Computed values

crystal	system	theory	remark	stable charge across the gap of orthorhombic Hf0.5Zr0.5O2 [e]
V_O–F complex near the o-Hf0.5Zr0.5O2(100)/a-SiO2 interface	offset 1.8 Å from interface no. 2 toward the interior of the orthorhombic Hf0.5Zr0.5O2	DFT-r2SCAN	one site in one model; shallow levels aren't counted	1